Sc<sub>2</sub>HfGa<sub>5</sub> (space group I4mm) by LDA => ΔE<sub>f</sub> -0.58 eV per atom